According to PET-OMat-S (machine-learned potential), a neutral Mn monovacancy in MnRu2As [#123] (32-atom host supercell, chemical potentials taken from the elemental phases) has a formation energy of 0.93 eV.
At the optPBE-vdW level, the (100) surface of Ir3Ni [I4/mmm] (7.5 Å film) (remark: doubtful: it includes the strain energy of another functional's geometry) shows a surface energy of 2.82 J/m2.
At the HSE06 level, substitutional Sb on the Fe site in Co2FeAl [#225] (on 1 of 8 sublattice sites) (remark: doubtful: it includes the strain energy of another functional's geometry) shows a substitution energy of 1.14 eV.
According to r2SCAN, BaSrCdAs2 [Cmc21] has a hole mass (harmonic mean over directions) of 0.293 m_e.
According to r2SCAN, substitutional Pt on the Pd site (9-fold site) in BaPd5Ga2 [#71] (on 1 of 20 sublattice sites) has a density of states within about 0.4 eV of the Fermi level of 0.299 states/eV per atom.
At the r2SCAN level, substitutional Al on the Pt site in Sr3CoPtO6 [#167] (on 1 of 4 sublattice sites) shows a lattice constant a of 9.587 Å, a lattice constant c of 11.07 Å, a mean distance from the doped site to its 6 nearest neighbours of 1.936 Å and a change in volume per atom of -1.364 %.
According to HSE06+D3, an atomically thin sheet of ordered SnS1.5Se0.5 [#2] (2-layer-thick film) has a calculated smallest direct gap of 2.067 eV.
At the PBEsol level, substitutional Cd on the Zn site in SrZnGa [#194] (on 1 of 8 sublattice sites) shows a substitution energy of -0.05 eV.